First-principles data

DFT (r2SCAN) predicts that Ba2Y2Cu13 [R-3m] has a density of 5.90 g/cm3, an E_hull (compound itself excluded from the hull) of 45 meV/atom, an energy of cohesion of 3.80 eV atom⁻¹ and a DOS(EF) of 0.54 per eV per atom.

DFT-PBEsol gives Ba2MgF6 [I4/mmm, #139] a density of 5.21 g/cm3.

optB86b-vdW gives 3R-MoSe2 [R3m, #160] a density of 6.85 g/cm3 and an E_hull (compound itself excluded from the hull) of -267 meV/atom. Measurements on MoSe2 (2H, P63/mmc) find a density of 6.9 g/cm³.

DFT-PBE gives CsIrSn [P4/nmm, #129] a density of 7.15 g/cm3, an E_hull (compound itself excluded from the hull) of 131 meV/atom, an energy of cohesion of 3.83 eV atom⁻¹ and a DOS(EF) of 0.21 per eV per atom.

r2SCAN+rVV10 gives NbVO5 [P21/c] a density of 3.36 g/cm3, an E_hull (compound itself excluded from the hull) of 16 meV/atom and an energy of cohesion of 6.43 eV atom⁻¹.

r2SCAN+rVV10 gives Tl(AsF6)F2 [P1] a density of 4.47 g/cm3, an E_hull (compound itself excluded from the hull) of 19 meV/atom and an energy of cohesion of 3.41 eV atom⁻¹.

DFT (r2SCAN) gives zinc-blende ZnS [F-43m] a density of 4.14 g/cm3, an E_hull (compound itself excluded from the hull) of -599 meV/atom and an energy of cohesion of 3.19 eV atom⁻¹. Experimentally, it has a density of 4.079 g/cm³ (sphalerite) and a cohesive energy of 609 kJ/mol (zinc blende).

r2SCAN+rVV10 predicts that K2TiCl6 [P-31m, #162] has a density of 2.03 g/cm3 and an energy of cohesion of 3.69 eV atom⁻¹. In experiments on K2TiCl6 (Fm-3m), the density is 2.4 g/cm³ (298 K).